r2SCAN+D3(BJ)-ATM predicts that Nb-site Pt in δ′-NbN (1/18 substitution) has a N(E) within ~0.4 eV of EF of 0.218 states/eV per atom.